cadmium telluride, Hf incorporated on the Cd sublattice by r²SCAN+rVV10 with HSE06 band edges + a polaron self-interaction correction → zero-phonon line (ZPL) for hole capture at q = +1 1.19 eV, lattice relaxation energy for hole capture by the +1 charge state 0.17 eV, mean phonon energy Eph for capture of a hole by the +1 charge state 16 meV, lower-bound estimate of the Huang–Rhys parameter S for hole trapping in charge state +1 10.6, classical barrier for nonradiative hole capture in charge state +1 1.50 eV, emission bandwidth at 300 K for hole capture by a center of charge +1 0.23 eV